Pb2RhSc3Y3 (space group P-62m, No. 189) was studied in r²SCAN, where its heat of formation equals -0.7 eV atom⁻¹. Within r²SCAN, Co on the Zr site in OZr3 (space group P6_322, No. 182) (1/18 substitution) is found to have a ΔE_sub of 1.8 eV. RuZnZr2 (110) (space group P4/mmm, No. 123) (11.5 Å thick film) was studied in PBEsol, where its surface energy equals 1.8 J/m2. Hf6MnN2V (space group Amm2, No. 38) was studied in r²SCAN, where its ρ equals 12.05 g/cm3, its average nearest-neighbor distance ⟨dNN⟩ equals 2.371 Å, its lattice constant a equals 8.831 Å, its unit-cell parameter b equals 3.238 Å, its lattice parameter c equals 11.61 Å and its mean Mn–neighbor distance (8 nearest neighbors) equals 2.866 Å. Within r²SCAN, the (110) surface of IrPtGe4 (space group I41/amd) (4.2 Å film) is found to have an average nearest-neighbor distance ⟨dNN⟩ of 2.485 Å, a film thickness (nucleus to nucleus) of 2.177 Å and a separation of the closest pair of atoms of 2.414 Å. The (010) surface of YNbN2 (space group Pnma) (4.9 Å film) was studied in PBEsol, where its surface energy equals 2.3 J/m2. Au2Cu (001) (space group I4/mmm, No. 139) (11.0 Å thick film) was studied in r²SCAN, where its surface energy equals 0.8 J/m2. Pd on the Rh site in Ir4Rh (space group C2/m, No. 12) (1/6 substitution) was studied in PBEsol, where its mean density of states in a window of roughly ±0.4 eV centred on EF equals 1.004 states/eV per atom.